Calculated properties

[r2SCAN+rVV10] rhombohedral B1 Be2 F2 Na1 O3 in R-3c, no. 167 (remark: without LO-TO splitting): maximum zone-center phonon frequency (no LO-TO splitting) = 1310 cm-1
[DFT-r2SCAN] cubic Be1 Pt1 Si1 in F-43m, no. 216: solar absorptance αs (flat surface) = 16 %, localised surface plasmon Q factor (−ε1/ε2) for 532 nm light = 3.44, reflectance R at λ = 532 nm = 85 %, visible light transmittance of a film 10 nm thick = 50 %, 532 nm reflectivity contrast between light polarizations = 0 points
[DFT-r2SCAN] arsenopyrite-type RhP2 in P21/c: net magnetization = 0.00 μB per atom
[DFT-r2SCAN] tetragonal Ni2 Si2 Zr1 in I4/mmm, no. 139: rigidity modulus = 89.6 GPa, Young's modulus E = 231 GPa
[DFT-HSE06] tetragonal Br2 O1 in I4_1/amd, no. 141: theoretical Eg^dir = 1.73 eV
[DFT-r2SCAN] rhombohedral B2 Ba1 O6 Zr1 in R-3, no. 148: lowest zone-center optical phonon frequency = 75 cm-1, frequency of the highest optical mode at q = 0 neglecting LO–TO splitting = 1254 cm-1
[DFT-r2SCAN] rhombohedral B6 Mo2 Sc1 in R-3m, no. 166: net magnetization = 0.00 μB per atom
[DFT-r2SCAN] monoclinic Hg1 P2 Pb1 Se6 in Pc, no. 7: ion-clamped dielectric constant = 8.78, lowest zone-center optical phonon frequency = 22 cm-1, wavenumber of the highest vibrational mode at the Brillouin zone center with TO–LO splitting = 466 cm-1